crystal & symmetry & system & theory & result \\
\hline
VTiCsF$_{6}$ & Imma, no. 74 & - & r2SCAN & magnetization M 0.44 μB per atom \\
C$_{3}$S$_{2}$ & Cmce, no. 64 & - & rev-vdW-DF2 & volume per atom 20.8 Å³/atom \\
Cs2RbHgF5 & Amm2 & - & r2SCAN & calculated E$_{g}$ 2.37 eV \\
Cs3PbO3I & P63/m & - & r2SCAN & theoretical density 4.79 g/cc; formation energy ΔE$_{cp}$ relative to the most competing phases 40 meV per atom; cohesive energy 3.25 eV/atom \\
Au$_{2}$ZrMg & Fm$\bar{3}$m, no. 225 & - & r2SCAN & bulk elastic modulus 127 GPa \\
Cr$_{2}$NaO$_{4}$ & P2$_{1}$/m, no. 11 & - & r2SCAN+U & formation energy -2.17 eV/atom \\
CoCs$_{2}$O$_{2}$ & Cc, no. 9 & - & a learned potential, on a structure that the potential relaxed and DFT didn't & equilibrium volume V$_{0}$ from ML force field relaxation only (no DFT relaxation) 23.55 Å³/atom; energy of formation ΔE$_{f}$ from a machine-learned interatomic potential at the geometry optimized with that potential rather than DFT -1.340 eV/atom; ΔE$_{MLIP}$ vs. competing phases (MLIP-relaxed, not DFT-relaxed) 32 meV per atom \\
PdFe$_{3}$ & R$\bar{3}$m, no. 166 & - & r2SCAN & formation energy 0.00 eV/atom \\
Tm2Ge(TeO6)(TeO3)2 & P1 & no spin & r2SCAN+rVV10 & volume per atom 14.2 Å³/atom \\
Al$_{2}$NaF$_{7}$ & Imma, no. 74 & - & r2SCAN & bulk elastic modulus 57 GPa \\
CoScSi & P6$_{3}$/mmc, no. 194 & - & r2SCAN & theoretical density 4.98 g/cc; formation energy ΔE$_{cp}$ relative to the most competing phases 150 meV per atom; cohesive energy 5.11 eV/atom; density of states at the Fermi energy 0.44 per eV per atom \\
KMnCl3 & Pm-3m & - & r2SCAN+rVV10 & magnetization M 0.00 μB per atom \\
Bi$_{2}$Sr$_{3}$ & P$\bar{3}$m1, no. 164 & - & r2SCAN+rVV10 & volume per atom 40.0 Å³/atom \\
Au$_{3}$Cs$_{4}$I$_{13}$ & Im$\bar{3}$, no. 204 & - & PBEsol & theoretical density 5.42 g/cc \\
CdAgPd$_{2}$ & Fm$\bar{3}$m, no. 225 & - & r2SCAN & bulk elastic modulus 133 GPa \\
ZrNiAl-type SnPtLa & - & - & PBE & magnetization M 0.00 μB per atom \\
Ir$_{3}$U$_{5}$C & P6$_{3}$/mcm, no. 193 & - & r2SCAN & theoretical density 16.15 g/cc; cohesive energy 6.69 eV/atom; density of states at the Fermi energy 1.55 per eV per atom \\
Nb$_{2}$Ta$_{4}$N$_{3}$ & C2/m, no. 12 & - & r2SCAN & volume per atom 13.3 Å³/atom \\
MnRb$_{2}$S$_{2}$ & P4$_{2}$/mcm, no. 132 & - & r2SCAN & maximum atomic magnetic moment μ$_{max}$ 4.09 Bohr magnetons; magnetic polarization J 0.00 T; energy of the lowest non-ferromagnetic order relative to the ferromagnetic state -161 meV per magnetic atom \\
alpha-NaN$_{3}$ & - & - & HSE06 & calculated E$_{g}$ 5.35 eV \\
MnNaK$_{2}$Cl$_{6}$ & P2$_{1}$/c, no. 14 & - & r2SCAN+U & theoretical density 2.39 g/cc; formation energy ΔE$_{cp}$ relative to the most competing phases 17 meV per atom \\
NiBaS$_{2}$ & P4/nmm, no. 129 & - & PBEsol & formation energy -1.30 eV/atom \\
CsBaF3 & R3c & - & HSE06 & calculated E$_{g}$ 7.60 eV \\
PbCdTi$_{6}$ & Amm2, no. 38 & - & r2SCAN & maximum atomic magnetic moment μ$_{max}$ 1.02 Bohr magnetons; magnetic polarization J 0.00 T; magnitude of the spin polarisation of the Fermi-level density of states 0.0 %; energy of the lowest non-ferromagnetic order relative to the ferromagnetic state -8 meV per magnetic atom \\
CoCl$_{2}$ & R$\bar{3}$m, no. 166 & - & PBE & magnetization M 0.00 μB per atom \\
Ba3CaTa2O9 & P-3m1 & - & r2SCAN & shear elastic modulus 83 GPa; Young's modulus (Y) 206 GPa \\
ThCr$_{6}$O$_{8}$ & Cmmm, no. 65 & - & HSE06 & magnetization M 0.00 μB per atom \\
Sn$_{5}$Ni$_{6}$Nb$_{4}$ & I$\bar{4}$, no. 82 & - & PBE & formation energy -0.20 eV/atom \\
Ba$_{2}$ZrO$_{6}$Te & R3, no. 146 & - & HSE06 & magnetization M 0.00 μB per atom \\
ZnLiBO$_{3}$ & Cc, no. 9 & - & HSE06 & magnetization M 0.00 μB per atom \\
Cd$_{3}$Si$_{13}$P$_{12}$Cl$_{10}$ & P31m, no. 157 & - & r2SCAN+rVV10 & volume per atom 23.7 Å³/atom \\
Al$_{2}$MnTe$_{4}$ & I$\bar{4}$2m, no. 121 & - & r2SCANh & volume per atom 32.1 Å³/atom \\